{"compound": "RbBeP", "space_group": "Pmn2_1", "method": "r²SCAN+rVV10", "incompressibility [GPa]": 30}
{"compound": "BaTm2NiO5", "space_group": "Immm", "method": "PBE", "incompressibility [GPa]": 139}
{"compound": "CdSiP2 chalcopyrite", "observed": "bulk modulus = 97 GPa (chalcopyrite)", "method": "r²SCAN+rVV10", "incompressibility [GPa]": 86}
{"compound": "Cu3Au3Ge", "space_group": "R-3m", "method": "r2SCAN", "incompressibility [GPa]": 135}
{"compound": "Gd2B3C2", "space_group": "Cmmm", "method": "r2SCAN", "incompressibility [GPa]": 150}
{"compound": "KZnGe", "space_group": "P6_3/mmc", "method": "r2SCAN", "incompressibility [GPa]": 30}
{"compound": "PaFe2P2", "space_group": "I4/mmm", "method": "r2SCAN", "incompressibility [GPa]": 214}
{"compound": "Rb2Ti5O8N2", "space_group": "Cm", "method": "r²SCAN+rVV10", "incompressibility [GPa]": 88}
{"compound": "Li7PH4", "space_group": "I4/mmm", "method": "r2SCAN", "incompressibility [GPa]": 33}
{"compound": "SOF4", "space_group": "C2/c", "method": "r²SCAN+rVV10", "incompressibility [GPa]": 33}
{"compound": "GdSnGe", "space_group": "Cmcm", "method": "r2SCAN", "incompressibility [GPa]": 68}
{"compound": "EuIrSi", "space_group": "I4_1md", "method": "r2SCAN", "incompressibility [GPa]": 110}
{"compound": "GdTiC2", "space_group": "R-3m", "method": "PBE", "incompressibility [GPa]": 166}
{"compound": "ScMg5Au4", "space_group": "Pmn21", "method": "r2SCAN", "incompressibility [GPa]": 80}
{"compound": "TlMn3O6", "space_group": "C2/m", "method": "r²SCAN+rVV10", "incompressibility [GPa]": 72}
{"compound": "Tm2OsIr3B4", "space_group": "C2", "method": "PBE", "incompressibility [GPa]": 195}
{"compound": "GdCu2", "space_group": "Imma", "method": "r2SCAN", "incompressibility [GPa]": 84}
{"compound": "MgAg3Al2", "space_group": "P-3m1", "system": "no spin", "method": "r2SCAN", "incompressibility [GPa]": 94}
{"compound": "WO3", "space_group": "P2_1/c", "method": "r2SCAN", "incompressibility [GPa]": 47}
{"compound": "ThSbTe", "space_group": "P4/nmm", "method": "r2SCAN", "incompressibility [GPa]": 72}
{"compound": "Tl2C6S", "space_group": "P-3m1", "method": "r²SCAN+rVV10", "incompressibility [GPa]": 65}
{"compound": "Na2O2", "space_group": "P-62m", "method": "r²SCAN+rVV10", "incompressibility [GPa]": 60}
{"compound": "KNbV2O8", "space_group": "Pnma", "method": "r²SCAN+rVV10", "incompressibility [GPa]": 33}
{"compound": "ScFe2Ge2", "space_group": "I4/mmm", "method": "r2SCAN", "incompressibility [GPa]": 120}
{"compound": "rock-salt MnO", "space_group": "Fm-3m", "observed": "bulk modulus = 142 GPa (manganosite, adiabatic, compression data refitted with Birch-Murnaghan equation)", "method": "r²SCAN+U", "incompressibility [GPa]": 161}
{"compound": "NaGaH4", "space_group": "Ama2", "method": "r2SCAN", "incompressibility [GPa]": 13}
{"compound": "PdPt2B2", "space_group": "P6_3/mmc", "method": "r2SCAN", "incompressibility [GPa]": 215}
{"compound": "Yb3Ga4Al5", "space_group": "P4/mmm", "method": "r2SCAN", "incompressibility [GPa]": 72}
{"compound": "Tm2Pd3PtSn2", "space_group": "R3m", "method": "PBE", "incompressibility [GPa]": 115}
{"compound": "ZrCr2H2", "space_group": "I-4", "method": "PBE", "incompressibility [GPa]": 125}
{"compound": "Ni2Au7P", "space_group": "P6_3/mmc", "method": "r2SCAN", "incompressibility [GPa]": 146}
{"compound": "AcAl2Si2", "space_group": "P4/nmm", "method": "r2SCAN", "incompressibility [GPa]": 74}